Simulation summary

With r²SCAN+rVV10, we obtain for Ba2Zn2SnAs4 in C2/m, No. 12 a D(E_F) of 0.046 per eV per atom.
With r²SCAN, we obtain for AlNbO4 in P2/c, No. 13 a m_e* of 1.80 m0.
Calculations on Hf3Ni7P4 in C2/m, No. 12 with r²SCAN yield a (ρλ)_max (worst transport axis) of 36.1 ×10⁻¹⁶ Ω m².
Calculations on AsSe2 in C2/m, No. 12 with r²SCAN yield a r2SCAN band gap before spin-orbit correction of 0.75 eV.
Calculations on MnRhBi3 in Cmmm, No. 65 with r²SCAN+rVV10 yield a rigidity modulus of 12.5 GPa, a Young's modulus E of 34.4 GPa, a Poisson's ratio σ of 0.38, a theoretical density of 10.4 g/cm3, a bulk modulus of elasticity of 41.0 GPa and a Ranganathan–Ostoja-Starzewski anisotropy index of 3.0.
Calculations on ordered SnTe0.5Se1.5 in Pm, No. 6 with r²SCAN+rVV10 yield a second-order elastic constant C44 of 36.0 GPa, a second-order elastic constant C55 of 8.6 GPa, a second-order elastic constant C66 of 8.5 GPa, a second-order elastic constant C15 of -0.2 GPa, a second-order elastic constant C25 of 0.9 GPa and a second-order elastic constant C35 of -1.7 GPa.
With r²SCAN+rVV10, we obtain for RbTmS2 in R-3m an electron effective mass in the ab plane of 0.47 m0 and a conduction-band effective mass along c of 0.64 m0.
With r²SCAN, we obtain for Zr6MnSb2 in P-62m, No. 189 a second-order elastic constant C11 of 193 GPa, a second-order elastic constant C12 of 85.2 GPa, a second-order elastic constant C13 of 76.7 GPa, a second-order elastic constant C33 of 128 GPa and a second-order elastic constant C44 of 76.1 GPa.